First-principles data

Calculations on Pt3Au2Cu [P-3m1] with r2SCAN (remark: without LO-TO splitting) yield a top zone-centre optical mode of 240 1/cm.